DFT results

| Crystal | Symmetry | Case | Theory | Remark | Voronoi atomic spin population ρ [electrons] |
|---|---|---|---|---|---|
| monoclinic HfO$_2$ | P2$_1$/c | Hf-site Mg next to Hf-site Ti, charge -1, spin 1/2, about C1 symmetry, nucleus: Hf with 7 O at 2.05 to 2.23 Å, 2.23 Å from the atom with the most spin | DD-PBE0 on HSE06 geometries | this charge is never the stable one | -0.012 |